First-principles data

Sb4SSeTe4 (Pm), sheet, 2 layers / PET-OMat-S+D3(BJ) (machine-learned potential) / cleavage energy E_cl 0.42 J/m²
Pb3Sn2Se3S2 (Cm) / LDA / cell volume per atom 25.5 Å^3/atom
CuAu-I AlInAs2 / GGA-PBEsol / compression modulus 63 GPa
anatase TiO2, (1 1 0) surface, slab thickness = 5.3 Å / PBE+U (remark: doubtful: it includes the strain energy of another functional's geometry) / specific surface energy 1.26 J/m² [observed: TiO2 (anatase, I41/amd): mean surface energy 0.74 J/m² (anhydrous surface)]
cubic BaSnO3 (Pm-3m) / rigid-ion Morse (force field) / compression modulus 154 GPa [observed: bulk modulus 146 GPa (cubic, ceramic)]
Ge2SnSiO8 (Pmmm) / rigid-ion Morse (force field) / G_H 141.8 GPa / modulus of elasticity (Hill average) 362.5 GPa / Γ-point frequency of the computational cell's topmost phonon branch 972.4 cm⁻¹ / ΔH_mix relative to GeSiO4 (Pmmm) and GeSnO4 (Pmmm) 12.89 meV per atom
Fe2CuPdN (P4/mmm) / r²SCAN / mean density of states in a window of roughly ±0.4 eV centred on E_F 0.503 states/eV per atom / spin polarization around the Fermi energy -76.21 % / maximum spin magnetic moment on a single atom 2.916 μ_B
RuRhAl2, (110)-cut slab, thickness of about 10 Å, with substitution of the outermost Al by Ge / GGA-PBEsol / workfunction 4.89 eV
orthorhombic TaTi3Si4 (Pmmm), Zr_Ti defect (site 2 of 3), 16.7% Zr doping / r²SCAN / mean density of states in a window of roughly ±0.4 eV centred on E_F 0.525 states/eV per atom
rhombohedral CrPI (R3m) / LDA / mean density of states in a window of roughly ±0.2 eV centred on E_F 0.624 states/eV per atom / average electron speed at the Fermi level 2.410 10⁵ m/s / spin polarization around the Fermi energy 92.12 % / maximum spin magnetic moment on a single atom 2.549 μ_B
orthorhombic CdAs (Pbca), (0 0 1) surface, slab thickness = 4.1 Å / PBE+D4 (remark: doubtful: it includes the strain energy of another functional's geometry) / specific surface energy 0.58 J/m²
cubic Sr4SeS3 (Pm-3m) / GGA-PBE / heat of formation -2.12 eV/atom
trigonal Cd5ZnS2Se4 (P3m1) / r²SCAN / unit-cell parameter a 4.219 Å / c lattice constant 20.78 Å
monoclinic B2NAs (C2/m), (0 1 0) surface, slab thickness = 4.0 Å / r²SCAN / mean density of states in a window of roughly ±0.2 eV centred on E_F 0.210 states/eV per atom
MgCdSe2 (P3m1), (11-20) surface, 6.4 Å film / HSE06@PBE / calculated energy gap 3.02 eV
monoclinic BiSb5Se3Te6 (Cm) / PET-OMAD-S+D3(BJ) (machine-learned potential) / lowest optical phonon frequency at Γ (imaginary shown as negative) 34.61 cm⁻¹
monoclinic Cs3K9In2As6 (Pm) / PET-OMat-S (machine-learned potential) / compression modulus 12 GPa
NaCl-type LaSb, (0 0 1) surface, slab thickness = 16.4 Å / GGA-PBEsol / workfunction 3.90 eV
rhombohedral RuNiGe4 (R-3m), (11-20) surface, slab thickness = 4.1 Å / GGA-PBEsol / mean density of states in a window of roughly ±0.2 eV centred on E_F 0.462 states/eV per atom
TiSnS4 (P2/m), sheet, 1 layer / LDA (remark: doubtful: it includes the strain energy of another functional's geometry) / heat of formation -0.86 eV/atom
NiAs-type SnCu (P63/mmc), (11-20) surface, slab thickness = 6.2 Å / GGA-PBEsol / average distance from each atom to its closest neighbor 2.572 Å / film thickness t from the outermost nuclear positions 4.097 Å / smallest interatomic separation 2.494 Å
rhombohedral Li2NbBiO6 (R-3) / AM05 / hole conductivity effective mass (directional harmonic mean) 2.228 m₀
hexagonal FeCo (P-6m2), (11-20) surface, slab thickness = 6.1 Å / GGA-PBE (remark: doubtful) / workfunction 4.28 eV
monoclinic HfTiS4 (Pc), (0 1 0) surface, slab thickness = 18.6 Å / GGA-PBEsol / IP 6.00 eV
LaRhSi3 (I4mm), Ga substituting for Si (5-fold site), 1 in 15 / GGA-PBEsol (remark: doubtful: the average over energy may be far from the value at the Fermi level itself, and can even change the other way) / mean density of states in a window of roughly ±0.4 eV centred on E_F 0.330 states/eV per atom
chalcopyrite AgAlS2 (I-42d), (110) surface, 8.0 Å film / SevenNet-l3i5+D3(BJ) (machine-learned potential) / specific surface energy 0.70 J/m²
hexagonal WAsBr (P63mc), two-dimensional (2D) nanosheet, 1 monolayer / r2SCAN+D3(BJ) / heat of formation 0.02 eV/atom
rhombohedral WTiC2 (R-3m), (11-20) surface, slab thickness = 7.6 Å / r²SCAN / mean density of states in a window of roughly ±0.2 eV centred on E_F 0.464 states/eV per atom
2H-SiC, neutral Si_C defect, 36-atom simulation cell, +1.5% equibiaxial strain parallel to (0001) / HSE / calculated max. energy gap near E_F 2.667 eV / calculated HOMO-LUMO energy gap ΔE_HL 2.667 eV [observed: undoped SiC (2H, P63mc): band gap 3.3 eV (298 K, indirect, approximate)]
ZnAl2 (P-3m1), Ni substituting for Zn, under -3% of biaxial strain in the (0001) plane ({111} on the underlying cubic axes), 1 in 9 / LAK (remark: doubtful: it includes the strain energy of another functional's geometry) / substitution energy E_sub -0.79 eV
TiTaNbC3 (P-3m1), Sc substituting for Ta (site 2 of 2), 16.7% Sc / GGA-PBEsol / mean density of states in a window of roughly ±0.4 eV centred on E_F 0.295 states/eV per atom
monoclinic Te2GeO6 (P21/c), F_O defect (site 1 of 3), 8.33% F doping / GGA-PBEsol (remark: doubtful) / maximum spin magnetic moment on a single atom 0.120 μ_B